Compound	Space group	System	Theory	Remark	Result
YAg<sub>2</sub>Zn<sub>2</sub>	#139	-2.4% (110) biaxial strain	HSEsol	-	density of states within about 0.2 eV of the Fermi level 0.430 states/eV per atom; energy relative to the unstrained cell 12.18 meV/atom; mean in-plane stress, positive in tension -4.326 GPa
ZrSn2S3Se3	P3m1	+0.75% uniaxial strain along [11-20]	r2SCAN+D3(BJ)	-	lattice constant a 3.740 Å; lattice constant c 18.14 Å; density 4.978 g/cm³; mean distance to the nearest neighbour 2.615 Å; shortest distance from Sn to its first shell of neighbours 2.590 Å; longest distance from Sn to its first shell of neighbours 2.690 Å
blue gold (AuIn<sub>2</sub>)	-	ε_[110] = +1.5%, uniaxial	PBEsol+D3	-	density of states within about 0.2 eV of the Fermi level 0.331 states/eV per atom; mean Fermi velocity 11.84 10⁵ m/s; energy relative to the unstrained cell 0.609 meV/atom; uniaxial stress, positive in tension 0.887 GPa
CaCdZn5Se7	R3m	-	r2SCAN meta-GGA	-	energy of formation -1.0 eV per atom
BaCd<sub>2</sub>CuO<sub>4</sub>	#38	-	MACE-MPA-0 (machine-learned potential)	doubtful: the cell and its end members may not have kept one structure	energy of mixing from BaCu3O4 and BaCd3O4 in the Cmmm structure 39.42 meV/atom
Ba<sub>2</sub>IrO<sub>4</sub>	#139	ε_[110] = -0.5%, uniaxial	r2SCAN meta-GGA	-	volume 15 Å³ per atom
Zn<sub>6</sub>InSn	#187	-	HSE06 hybrid DFT	doubtful: it includes the strain energy of another functional's geometry	energy of formation 0.1 eV per atom
ordered ZnSe<sub>0.125</sub>Te<sub>0.875</sub>	#115	-	r2SCAN meta-GGA	-	density 5.582 g/cm³; mean distance to the nearest neighbour 2.591 Å; lattice constant a 8.576 Å; lattice constant c 6.048 Å; mean distance from the Zn site to its 4 nearest neighbours 2.624 Å
Sn6Si3Ge	R3m	at 3 GPa	HSE06 hybrid DFT	-	theoretical band gap 0.3 eV
MgCN<sub>2</sub> (magnesium cyanamide)	#166	-	DFT (PBEsol)	-	static permittivity 8
ZrPt<sub>6</sub>Si<sub>4</sub>	#187	-	DFT (PBEsol)	-	bulk modulus 224 GPa
Ca<sub>2</sub>IrInN	#123	-	r2SCAN+SOC	-	density of states within about 0.4 eV of the Fermi level 0.451 states/eV per atom